Calculated properties

compound  symmetry  system  theory  remark  result
tetragonal Ta₂Ti₂Ru  I4/mmm, tetragonal  -  DFT (r2SCAN)  -  density of states within about 0.2 eV of the Fermi level 1.232 states/eV per atom; shear modulus (Hill average) 70.19 GPa; Young's modulus (Hill average) 185.9 GPa; elastic constant C11 266.7 GPa; elastic constant C12 160.8 GPa; elastic constant C13 141.7 GPa
hexagonal YIrP  P6̄2m, hexagonal  -  optB88-vdW  -  density of states within about 0.2 eV of the Fermi level 0.470 states/eV per atom
cubic Sr₂Cu  Fm3̄m, cubic  at the lattice parameters of Sr₂Rh  TM  doubtful: the average over energy may be far from the value at the Fermi level itself, and can even change the other way  density of states within about 0.2 eV of the Fermi level 1.054 states/eV per atom
hexagonal IrPdGe  P6̄2m, hexagonal  -  r²SCAN+SOC  -  density of states within about 0.2 eV of the Fermi level 0.604 states/eV per atom
trigonal Al₂Si  P3̄m1, trigonal  -  r²SCAN+rVV10  -  density of states within about 0.2 eV of the Fermi level 0.309 states/eV per atom; mean Fermi velocity 10.88 10⁵ m/s
orthorhombic Tl₂Au₂Se₃S  Amm2, orthorhombic  +2.4% uniaxial deformation along [010]  DFT (PBEsol)  -  density of states within about 0.2 eV of the Fermi level 0.113 states/eV per atom; energy relative to the unstrained cell 1.075 meV/atom; uniaxial stress, positive in tension 0.554 GPa
orthorhombic Ba₂AuSb  Amm2, orthorhombic  -  WC  -  density of states within about 0.2 eV of the Fermi level 0.342 states/eV per atom; mean Fermi velocity 2.344 10⁵ m/s
orthorhombic AlNiCu₂  Pmm2, orthorhombic  at the lattice parameters of IrNiCu₂  optPBE-vdW  -  density of states within about 0.2 eV of the Fermi level 0.441 states/eV per atom; mean Fermi velocity 5.680 10⁵ m/s
FeSi  P6/mmm  on the lattice of FeGe  DFT (r2SCAN)  -  density of states within about 0.2 eV of the Fermi level 0.562 states/eV per atom; spin polarisation near the Fermi level -2.54 %; largest spin moment on one atom 2.331 μB
monoclinic TaNbW₂  P2/m, monoclinic  -  DFT (PBEsol)  -  density of states within about 0.2 eV of the Fermi level 0.706 states/eV per atom; mean Fermi velocity 5.732 10⁵ m/s; shear modulus (Hill average) 82.73 GPa; Young's modulus (Hill average) 224.1 GPa; Drude plasma energy (mean over directions) 7.691 eV; resistivity times mean free path, ρλ (mean over directions) 6.944 10⁻¹⁶ Ω m²
hexagonal Sc₃CoAl₃Si₂  P6̄2m, hexagonal  -  r²SCAN+rVV10  -  density of states within about 0.2 eV of the Fermi level 0.313 states/eV per atom
MoCoAl2  P4/mmm  -  DFT (PBEsol)  not the ground state; doubtful  density of states within about 0.2 eV of the Fermi level 0.867 states/eV per atom; mean Fermi velocity 2.731 10⁵ m/s; shear modulus (Hill average) 78.48 GPa; Young's modulus (Hill average) 206.2 GPa; elastic constant C11 268.6 GPa; elastic constant C12 140.7 GPa
tetragonal RuCoNiAl₃  P4mm, tetragonal  under biaxial strain of +1% in the (110) plane  HSE03  -  density of states within about 0.2 eV of the Fermi level 0.224 states/eV per atom; energy relative to the unstrained cell 3.113 meV/atom; mean in-plane stress, positive in tension 3.993 GPa
trigonal Sb₂GaN₂As  P3m1, trigonal  at the lattice parameters of In₂GaN₂As  MS-B86bl  -  density of states within about 0.2 eV of the Fermi level 0.374 states/eV per atom
tetragonal Ti₃Zn  I4/mmm, tetragonal  -  MS2  -  density of states within about 0.2 eV of the Fermi level 1.006 states/eV per atom; mean Fermi velocity 2.023 10⁵ m/s
trigonal NiCu₃Ag₂  P3̄m1, trigonal  -  rev-vdW-DF2  -  density of states within about 0.2 eV of the Fermi level 0.463 states/eV per atom
rhombohedral Al₅N₂P₂Sb  R3m, rhombohedral  -  DFT (r2SCAN)  doubtful  density of states within about 0.2 eV of the Fermi level 0.186 states/eV per atom
cubic TaNbMoRh  F4̄3m, cubic  -  MS2  -  density of states within about 0.2 eV of the Fermi level 0.965 states/eV per atom; mean Fermi velocity 3.577 10⁵ m/s
tetragonal GePb₂C₂Sn  I4̄m2, tetragonal  -  AM05  -  density of states within about 0.2 eV of the Fermi level 0.437 states/eV per atom
hexagonal Ti₂Hf₃CN₄  P6̄m2, hexagonal  -  PBEsol+SOC  -  density of states within about 0.2 eV of the Fermi level 0.734 states/eV per atom
cubic TiMo₂Ir  F4̄3m, cubic  -  TPSS  -  density of states within about 0.2 eV of the Fermi level 0.804 states/eV per atom; mean Fermi velocity 3.342 10⁵ m/s
cubic MoRu  Pm3̄m, cubic  at the lattice parameters of VRu  DFT (PBEsol)  -  density of states within about 0.2 eV of the Fermi level 1.804 states/eV per atom; mean Fermi velocity 3.806 10⁵ m/s
cubic RuAgZnSn  F4̄3m, cubic  -  DFT (PBEsol)  -  density of states within about 0.2 eV of the Fermi level 0.568 states/eV per atom; mean Fermi velocity 5.838 10⁵ m/s; Poisson's ratio (Hill average) 0.432
tetragonal barium disilicide  I4₁/amd, tetragonal  -  DFT (PBEsol)  -  density of states within about 0.2 eV of the Fermi level 0.308 states/eV per atom; resistivity times mean free path, ρλ (mean over directions) 29.53 10⁻¹⁶ Ω m²; resistivity times mean free path, ρλ (in the basal plane) 25.99 10⁻¹⁶ Ω m²; resistivity times mean free path, ρλ (along c) 40.59 10⁻¹⁶ Ω m²
tetragonal Ti₃Fe₂Zn  P4/mmm, tetragonal  under 5 GPa  DFT (PBEsol)  -  density of states within about 0.2 eV of the Fermi level 0.469 states/eV per atom
orthorhombic Hf₅Mo  Cmmm, orthorhombic  -  rVV10  -  density of states within about 0.2 eV of the Fermi level 1.056 states/eV per atom
SrIrZn2  R3m  -4.5% biaxial strain in the (0001) plane  DFT (r2SCAN)  -  density of states within about 0.2 eV of the Fermi level 0.389 states/eV per atom; mean Fermi velocity 4.213 10⁵ m/s; energy relative to the unstrained cell 63.19 meV/atom; mean in-plane stress, positive in tension -10.14 GPa
trigonal AgSnSb  P3m1, trigonal  -  DFT (PBEsol)  -  density of states within about 0.2 eV of the Fermi level 0.469 states/eV per atom; mean Fermi velocity 10.00 10⁵ m/s
tetragonal Ti₄C₃N  P4/mmm, tetragonal  -  DFT (PBEsol)  -  density of states within about 0.2 eV of the Fermi level 0.239 states/eV per atom; shear modulus (Hill average) 203.3 GPa; Young's modulus (Hill average) 490.1 GPa; elastic constant C12 159.1 GPa; elastic constant C13 137.1 GPa; elastic constant C44 197.9 GPa
tetragonal Ti₃Mo₅  P4̄m2, tetragonal  -  DFT (PBEsol)  -  density of states within about 0.2 eV of the Fermi level 1.163 states/eV per atom; shear modulus (Hill average) 53.62 GPa; Young's modulus (Hill average) 148.2 GPa; elastic constant C11 285.7 GPa; elastic constant C12 196.0 GPa; elastic constant C13 151.9 GPa
NbCu2Al3  P4/mmm  on the lattice of NbPd2Al3  hybrid DFT (HSE06)  -  density of states within about 0.2 eV of the Fermi level 0.312 states/eV per atom
cubic ScCu₄In  F4̄3m, cubic  +1.6% uniaxial deformation along [001]  hybrid DFT (HSE06)  -  density of states within about 0.2 eV of the Fermi level 0.072 states/eV per atom; energy relative to the unstrained cell 1.440 meV/atom; uniaxial stress, positive in tension 2.028 GPa